First-principles data

| Formula | Space group | System | experimental value | Functional | Remark | Result |
|---|---|---|---|---|---|---|
| AlGa5P4As2 | P3m1 | +0.8% uniaxial strain along [11-20] | - | WC | - | hole effective mass (harmonic mean over directions) 0.163 m_e |
| Ti2BiLiO6 | R3 | -2% biaxial strain in the (0001) plane | - | GGA-PBE | doubtful | hole effective mass (harmonic mean over directions) 1.954 m_e |
| hexagonal GST-147 | - | -2% biaxial strain in the (0001) plane | GeSb4Te7 (P-3m1): hole mass = 0.46 m_e (conductivity mass, strongly degenerate p-type) | rVV10 | doubtful: the gap is so narrow that the bands may be inverted | hole effective mass (harmonic mean over directions) 0.049 m_e |
| Sc3GaZn2O8 | Cm | - | - | GGA-PBEsol | - | hole effective mass (harmonic mean over directions) 1.166 m_e |
| ordered Sn0.5Ge0.5O2 | I-4 | - | - | revPBE | doubtful | hole effective mass (harmonic mean over directions) 7.394 m_e |
| antifluorite lithium telluride | Fm-3m | at 0.5 GPa | - | GGA-PBEsol | - | hole effective mass (harmonic mean over directions) 0.443 m_e |
| LiSbTe2 | Fd-3m | - | - | GGA-PBEsol | - | hole effective mass (harmonic mean over directions) 0.393 m_e; energy relative to the R-3m ordering -0.398 meV/atom |
| LaScNb2O8 | I-4 | -1.5% uniaxial strain along [001] | - | GGA-PBEsol | - | hole effective mass (harmonic mean over directions) 1.692 m_e; strain energy E_s 1.408 meV/atom; uniaxial stress (tension positive) -2.323 GPa |
| Sn4S5Se3 | P3m1 | +1% biaxial strain in the (0001) plane | - | GLLB-SC | - | hole effective mass (harmonic mean over directions) 0.663 m_e |
| Al2InSc3N6 | Cm | +1.5% biaxial strain in the (001) plane, other dimensions held | - | DFT-LDA | doubtful | hole effective mass (harmonic mean over directions) 0.612 m_e |
| KLaTi2O6 | P4/mmm | - | - | AM05 | doubtful | hole effective mass (harmonic mean over directions) 1.206 m_e |
| Cs2NaYCl6 | Fm-3m | - | - | GLLB-SC | doubtful | hole effective mass (harmonic mean over directions) 2.433 m_e |
| ScLi2SbS4 | C2/m | - | - | r²SCAN | - | hole effective mass (harmonic mean over directions) 0.590 m_e |
| TiGeC2 | P63mc | - | - | DFT-LDA | - | hole effective mass (harmonic mean over directions) 1.476 m_e |
| rutile (titanium dioxide) | - | - | TiO2 (anatase, I41/amd): hole mass = 0.8 m_e | GGA-PBE | - | hole effective mass (harmonic mean over directions) 2.899 m_e |
| Li7TaO6 | R3 | +1.5% uniaxial strain along [1-100], other dimensions held | - | GGA-PBEsol | - | hole effective mass (harmonic mean over directions) 1.138 m_e; strain energy E_s 0.748 meV/atom; uniaxial stress (tension positive) 2.367 GPa |